First-principles data

According to Meep, on r2SCAN+rVV10, Sr<sub>7</sub>Bi<sub>23</sub>O<sub>40</sub> (C2/m) has a wire-grid extinction ratio at 365 nm of 6.2 dB and a wire-grid transmittance at 365 nm of 84 %.
At the Meep, on r2SCAN with the gap of HSE06 level, MgCr<sub>2</sub>Se<sub>4</sub> (Fd-3m) shows a wire-grid extinction ratio at 365 nm of 19.6 dB and a wire-grid transmittance at 365 nm of 70 %.
According to Meep, on r2SCAN, D022 TaAl<sub>3</sub> has a wire-grid extinction ratio at 365 nm of 42.5 dB and a wire-grid transmittance at 365 nm of 65 %.
At the Meep, on r2SCAN level, MnNi<sub>6</sub>As (P4/mmm) shows a wire-grid extinction ratio at 365 nm of 27.0 dB and a wire-grid transmittance at 365 nm of 68 %.